With HSE06, we obtain for CdAlSiN3 (P2_1, no. 4) a shortest distance from Al to its first shell of neighbours of 1.859 Å and a longest distance from Al to its first shell of neighbours of 1.914 Å.

With GGA-PBEsol, we obtain for InAlSTe (Pm, no. 6) a shortest distance from Al to its first shell of neighbours of 2.303 Å and a longest distance from Al to its first shell of neighbours of 2.716 Å.

Calculations on InGa2AlSb2As2 (Cm, no. 8) with HSE06 yield a shortest distance from Al to its first shell of neighbours of 2.489 Å and a longest distance from Al to its first shell of neighbours of 2.659 Å.

Calculations on LaAlTe2 (Pm) with HSE06 yield a shortest distance from Al to its first shell of neighbours of 2.680 Å and a longest distance from Al to its first shell of neighbours of 2.828 Å.

Calculations on CuAlTe2 (Pm, no. 6) with r2SCAN+D3(BJ) yield a shortest distance from Al to its first shell of neighbours of 2.636 Å and a longest distance from Al to its first shell of neighbours of 2.758 Å.

Calculations on Sb3AlNAs3 (Cm, no. 8) with GGA-PBEsol yield a shortest distance from Al to its first shell of neighbours of 1.856 Å and a longest distance from Al to its first shell of neighbours of 1.856 Å.

Calculations on Ga2AlB3N2P4 (Cm, no. 8) with HSE06 yield a shortest distance from Al to its first shell of neighbours of 2.205 Å and a longest distance from Al to its first shell of neighbours of 2.253 Å.